| Crystal | Method | Remark | Result |
|---|---|---|---|
| *SiBrI2 → *SiBrI + *I on NbSi2(10-12) (Si-terminated) | rev-vdW-DF2 | this method missed its lab check | activation barrier from the adsorbed reactant 0.07 eV |
| bond scission of adsorbed CH3C(O)CHC(CH2)O that gives CH3C(O)CHCCH2* and O* on molybdenum (321) | r2SCAN+rVV10//rev-vdW-DF2 | the same calculation in rev-vdW-DF2 missed its lab check | activation barrier from the adsorbed reactant 0.81 eV |
| the reaction cyclo[CCCHCHCHCH]* → CCHCHCHCHC* on Rh(111) | rev-vdW-DF2 | this method missed its lab check; the barrier may be too low, as DFT didn't follow the whole path | activation barrier from the adsorbed reactant 0.77 eV |
| the reaction CH3NH* → CH2NH* + H* on Si-terminated tetragonal MoSi2(112) | rev-vdW-DF2 | this method missed its lab check | activation barrier from the adsorbed reactant 1.22 eV |
| the reaction CH4* → CH3* + H* on Si-terminated C49-TiSi2(021) (axes a < c < b) | rev-vdW-DF2 | this method missed its lab check; the barrier may be too low, as DFT didn't follow the whole path | activation barrier from the adsorbed reactant 1.43 eV; energy of the transition state relative to the gas-phase reactant 1.31 eV |
| CC(O)O* → CO2* + C* on Ru(10-15) | RPBE//rev-vdW-DF2 | - | activation barrier from the adsorbed reactant 0.98 eV |
| Al–F bond scission of AlF* to Al* + F* over Ir(111) | r2SCAN+rVV10//rev-vdW-DF2 | the same calculation in rev-vdW-DF2 missed its lab check | activation barrier from the adsorbed reactant 2.68 eV; energy of the transition state relative to the gas-phase reactant -1.34 eV |
| cyclo[CH(SiCl3)CHCHCHCH]* → C5H5* + SiCl3* on the Si-terminated PtSi(011) surface (b < a < c) | optB88-vdW//rev-vdW-DF2 | the same calculation in rev-vdW-DF2 missed its lab check; only an estimate, as no saddle converged | activation barrier from the adsorbed reactant 2.13 eV; energy of the transition state relative to the gas-phase reactant -0.07 eV |
| elementary step SiH3F* + * → SiH3* + F* on tetragonal WSi2(112) with Si termination | optB88-vdW//rev-vdW-DF2 | the same calculation in rev-vdW-DF2 missed its lab check | activation barrier from the adsorbed reactant 0.64 eV; energy of the transition state relative to the gas-phase reactant 0.32 eV |
| Al(C2H5)F(ads) → AlF(ads) + C2H5(ads) on Al3Ti(110) with Al termination | optB88-vdW//rev-vdW-DF2 | the same calculation in rev-vdW-DF2 missed its lab check; the top lies below the separated reactants or products | activation barrier from the adsorbed reactant 0.51 eV |
| the reaction AlCpCl2* → AlCpCl* + Cl* on Al-terminated Al3Ta(110) | RPBE//rev-vdW-DF2 | the top lies below the separated reactants or products | activation barrier from the adsorbed reactant 0.29 eV; energy of the transition state relative to the gas-phase reactant -0.85 eV |
| C2H5* → C2H4* + H* on the Al-terminated θ-CuAl2(001) surface | optB88-vdW//rev-vdW-DF2 | the same calculation in rev-vdW-DF2 missed its lab check | activation barrier from the adsorbed reactant 1.26 eV |